Simulation summary

orthorhombic ordered W0.5Mo0.5O3 (Cmmm, orthorhombic) by GGA-PBEsol (remark: doubtful: the gap is so narrow that the bands may be inverted) -> mh* (harmonic average over directions) 1.893 m0
D022 VAl3, +2.4% shear strain between [100] and [001] by HSEsol -> density of states within about 0.2 eV of the Fermi energy 0.117 states/eV per atom